1. low-density amorphous structure of InGaZnO₄ at 4.75 grams per cubic centimetre, O atom (bonded to 1 In, 1 Ga and 2 Zn; 3.20 Å from the defect) at interstitial H (charge +1; as a hydroxyl; nearest metals Ga at 2.2 Å, Zn at 2.3 Å, Zn at 2.4 Å, In at 3.1 Å and Ga at 3.1 Å): HSE06 on r2SCAN geometries (remark: such values missed their lab check; a learned potential made the glass; includes a lasting rearrangement of the glass) C_Q(¹⁷O) -2.89 MHz